Computed values

According to PBEsol, the BaMgPF(100) surface (P4/nmm) (8.6 Å film) has an electron affinity of 2.36 eV.